Computed values

tetragonal lithium strontium tin telluride Li₂SrSnTe₄ (space group I4̄2m) | GGA-PBEsol | CBM effective mass: 0.28 m₀
trigonal lanthanum yttrium oxide La₅YO₉ (space group P3m1) | TASK | CBM effective mass: 2.04 m₀
monoclinic InAlB₂N₄ (space group Pm) | r²SCAN | CBM effective mass: 0.37 m₀
trigonal Cd₄Zn₄S₅Se₃ (space group P3m1) | GGA-PBEsol | CBM effective mass: 0.10 m₀
orthorhombic calcium yttrium silver telluride CaYAgTe₃ (space group Cmcm) | r²SCAN | CBM effective mass: 0.72 m₀
trigonal LaHgO₆I (space group P312) | r²SCAN | CBM effective mass: 0.53 m₀
Ba2GaSbO6 (space group Fm-3m) | r²SCAN+D3(BJ) | CBM effective mass: 0.18 m₀
orthorhombic Lu₂Sc₂S₄BrCl₃ (space group Fmm2) | optB86b-vdW | CBM effective mass: 1.52 m₀
Pb2Cd3STe4 (space group R3m) | rMS-RPBEl | CBM effective mass: 0.20 m₀
monoclinic BaCaC₄N₄S₄ (space group C2) | r²SCAN | CBM effective mass: 1.42 m₀
tetragonal Sr₅Sb₂OTe (space group P4/mmm) | HSE | CBM effective mass: 0.25 m₀
rhombohedral CsClF₂ (space group R3̄m) | r²SCAN | CBM effective mass: 1.64 m₀